Calculations on La2NiGaSi2 (space group Imm2) (compare: mixture) with RPBE yield a volume in RPBE of 22.16 Å³ per atom and a formation energy in RPBE of -0.724 eV per atom.